When a thin film exposing the (10-10) face of Sr2CaAg6 (thickness ≈ 7 Å, indexed as {11-20} in the underlying hexagonal cell, Au substituted for the outermost Ag) is calculated with DFT-HSE06 (remark: doubtful: the k-mesh, or the interpolation on it, may be too coarse), the work function Φ is 3.33 eV.
We ran DFT-r2SCAN on the (110) RuCoGa2 surface (space group Fm-3m) (4.1 Å thin film) and found that its work function Φ is 4.53 eV.
When the (111) surface of ZrCd3 (space group Pm-3m) (15.0 Å film) is calculated with HSE03, the work function Φ is 3.85 eV.
When the (101) ScV2Ga4 surface (space group I4/mmm) (16.0 Å thin film) is calculated with DFT-PBEsol, the work function Φ is 4.69 eV.
When the (10-11) surface of Mo3N2 (space group R-3c) (8.3 Å film) is calculated with BEEF-vdW, the work function Φ is 4.34 eV.
We ran DFT-PBEsol on the (100) Y4ZnGa3 surface (space group Imm2) (4.0 Å thin film) and found that its work function Φ is 2.93 eV.
We ran r²SCAN+D3(BJ)-ATM on the (100) surface of ZrIr2In (space group I4/mmm) (6.4 Å film) and found that its work function Φ is 4.23 eV.
We ran optPBE-vdW on the (0001) Ba3MnN3 surface (space group P6_3/m) (13.6 Å thin film) and found that its work function Φ is 2.69 eV.